Calculated properties

compound, space group, functional, wavenumber of the lowest-lying optical phonon at the Brillouin zone centre (negative if imaginary) [cm^-1]
C17Fe5PdO16, "P-1, triclinic", rVV10, 20.05